[r2SCAN+rVV10] Sr2CuO2IBr in No. 107: energy separation to the next valence band of the same spin = 0.49 eV
[r2SCAN+U+rVV10] RbTlFe2Br8 in No. 2: energy separation to the next valence band of the same spin = 0.01 eV
[r2SCAN+rVV10] RbPbCuCl6 in No. 5: energy separation to the next valence band of the same spin = 0.45 eV
[r2SCAN] AgInF6 in No. 148: energy separation to the next valence band of the same spin = 0.00 eV
[r2SCAN+U] Ba3Cr2ZrO9 in C2: energy separation to the next valence band of the same spin = 0.03 eV
[r2SCAN+rVV10] rubidium hexachlorotechnetate (Rb2TcCl6) in No. 139: energy separation to the next valence band of the same spin = 0.14 eV
[r2SCAN+rVV10] CmHCl2 in No. 160: energy separation to the next valence band of the same spin = 0.77 eV
[r2SCAN] LiBaNpF8 in No. 82: energy separation to the next valence band of the same spin = 0.23 eV, splitting between the highest spin-up and highest spin-down valence states = 1.79 eV